crystal, symmetry, system, functional, result
MoSnS4, -, sheet, DFT (PBE), DOS near EF (about ±0.2 eV) 0.382 states/eV per atom
LiGeSi, No. 160, -, DFT (PBE), DOS near EF (about ±0.2 eV) 0.288 states/eV per atom; Fermi-surface average of vF 7.532 10⁵ m/s
AgInOS, No. 156, -, DFT (r2SCAN), DOS near EF (about ±0.2 eV) 0.360 states/eV per atom; Fermi-surface average of vF 3.069 10⁵ m/s
LiCdH2, No. 123, at 5 GPa, vdW-DF-cx, DOS near EF (about ±0.2 eV) 0.163 states/eV per atom; Fermi-surface average of vF 9.411 10⁵ m/s
RuRhCo8, P3m1, +2% uniaxial strain along [11-20], DFT (PBE), "DOS near EF (about ±0.2 eV) 1.045 states/eV per atom; spin polarization near EF -37.85 %; highest spin magnetic moment among all atomic sites 1.745 μ_B; ΔE vs. the undeformed cell 3.811 meV per atom; σ (uniaxial, tension positive) 5.194 GPa"
ordered NiP0.5As0.5, No. 12, +0.8% biaxial strain in the (100) plane, DFT (PBEsol), DOS near EF (about ±0.2 eV) 0.457 states/eV per atom; ΔE vs. the undeformed cell 1.391 meV per atom; average in-plane stress (σxx + σyy)/2 (tensile > 0) 2.163 GPa
lithium osmate, No. 167, "+3% biaxial strain in the (0001) plane, other dimensions held", DFT-LDA, DOS near EF (about ±0.2 eV) 0.575 states/eV per atom
PdAu3Sn, P3m1, -, DFT (PBE), DOS near EF (about ±0.2 eV) 0.424 states/eV per atom